First-principles data

Pt (platinum) [Fm-3m], interstitial B atom (B_i), most stable site, B next to 6 Pt by r²SCAN (remark: run without spin, though r2SCAN would give the crystal moments) → vibrational energy ħω of B in the fixed host (lowest of three modes) 73 meV, vibrational energy ħω of B in the fixed host (middle of three modes) 73 meV, vibrational energy ħω of B in the fixed host (highest of three modes) 73 meV
Ti2AlC [P63/mmc], B hopping between interstitial positions, at the highest saddle for diffusion in three dimensions, B next to 1 C and 2 Ti by r²SCAN → vibrational energy ħω of B in the fixed host (lower of two modes across the path) 87 meV, vibrational energy ħω of B in the fixed host (higher of two modes across the path) 99 meV
Ti (titanium) [P63/mmc], B bound to a monovacancy, B next to 12 Ti by r²SCAN → vibrational energy ħω of B in the fixed host (lowest of three modes) 23 meV, vibrational energy ħω of B in the fixed host (middle of three modes) 23 meV, vibrational energy ħω of B in the fixed host (highest of three modes) 33 meV
Al (aluminum) [Fm-3m], B hopping between interstitial positions, at the highest saddle for diffusion in three dimensions, B next to 6 Al by r²SCAN → vibrational energy ħω of B in the fixed host (lower of two modes across the path) 43 meV, vibrational energy ħω of B in the fixed host (higher of two modes across the path) 105 meV
TiN (titanium nitride) [Fm-3m], bound B–vacancy pair, with the vacancy on the Ti site,, B next to 3 N by r²SCAN → vibrational energy ħω of B in the fixed host (lowest of three modes) 75 meV, vibrational energy ħω of B in the fixed host (middle of three modes) 102 meV, vibrational energy ħω of B in the fixed host (highest of three modes) 102 meV
TaC (tantalum carbide) [Fm-3m], bound B–vacancy pair, with the vacancy on the C site,, B next to 6 Ta by r²SCAN → vibrational energy ħω of B in the fixed host (lowest of three modes) 85 meV, vibrational energy ħω of B in the fixed host (middle of three modes) 85 meV, vibrational energy ħω of B in the fixed host (highest of three modes) 85 meV
CoAl (cobalt aluminide) [Pm-3m], bound B–vacancy pair, with the vacancy on the Co site,, B next to 8 Al and 6 Co by r²SCAN (remark: run without spin, though r2SCAN would give the crystal moments) → vibrational energy ħω of B in the fixed host (lowest of three modes) 33 meV, vibrational energy ħω of B in the fixed host (middle of three modes) 33 meV, vibrational energy ħω of B in the fixed host (highest of three modes) 33 meV
Ru (ruthenium) [P63/mmc], B hopping between interstitial positions, at the highest saddle for diffusion along [001], B next to 3 Ru by r²SCAN → vibrational energy ħω of B in the fixed host (lower of two modes across the path) 104 meV, vibrational energy ħω of B in the fixed host (higher of two modes across the path) 104 meV